Simulation summary

Task: estimate the HSEsol result for Cu2ZrTe3 (C2/m) (P = 2 GPa) (remark: doubtful).
Answer: calculated minimum direct band gap 0.505 eV